Computed values

Ti3TaN in Pm-3m was studied in r2SCAN, where its shear modulus equals 97 GPa and its elastic modulus (E) equals 248 GPa.

Within r2SCAN+rVV10 with HSE06 band edges, the AlPO4 (10-10)/IrF3 (01-12) heterojunction, fit 2 is found to have a valence band offset Ev(AlPO4) − Ev(IrF3) of -3.45 eV and a conduction band offset Ec(AlPO4) − Ec(IrF3) of 1.16 eV.